amorphous HfO2 with 6.7 F per nm², surface Hf atom (bonded to 4 O and 2 F, and to F of the adsorbate; 3.3 Å below the adsorbate-free surface's top heavy atom) beside intact adsorbed MoF6, coverage 0.84 per nm² by HSE06 ΔSCF on r2SCAN+rVV10 geometries (remark: its lab check passed, but had no case like this; one small patch, and a learned potential made the glass; the surface is metastable, as it has a lower form; a bond of the surface opens; less sure for a transition metal in a compound) -> Hf 4f7/2 binding energy shift relative to the substrate peak 0.85 eV
bare Ir(111) slab, Hf atom (bonded to 3 N and C, and to 2 Ir of the surface) of intact adsorbed HfCp(NMe2)3, at a coverage of 0.98/nm² by RPBE ΔSCF on r2SCAN+rVV10 geometries (remark: not checked against measurements; partly dissociated, with a bond stretched by over 18%; less sure for a transition metal in a compound) -> core-level Hf 4f7/2 binding-energy shift (relative to Hf bonded to 3 N and 5 C in gaseous HfCp(NMe2)3, after adding the adsorbate-free surface's work function) 0.21 eV
AlN(10-10), with one F on each top Al and one H on each top N, Hf atom (bonded to 4 N, and to 2 F of the surface) of intact adsorbed Hf(NMe2)4, at a coverage of 1.08/nm² by PBEsol ΔSCF on r2SCAN+rVV10 geometries (remark: not checked against measurements; less sure for a transition metal in a compound) -> Hf 4f7/2 core-level shift referenced to Hf bound to 4 N in gaseous TDMAH 1.31 eV